First-principles data

At the GGA-PBE level, low cristobalite (silicon dioxide) (remark: doubtful: it includes the strain energy of another functional's geometry) shows an energy per atom referenced to the Pna21 structure of 1.83 meV atom⁻¹.